Simulation summary

Task: estimate the rev-vdW-DF2 result for CO2 on the Si-terminated tetragonal MoSi2(112) surface at an initial O coverage of 12.1 atoms/nm² (cell cross-section 1.24 nm^2) (remark: the surface itself rearranges; the layer has a lower arrangement that the search missed; may include a further rebuilding of the surface).
Answer: longest O-C bond length within the adsorbate 1.18 Å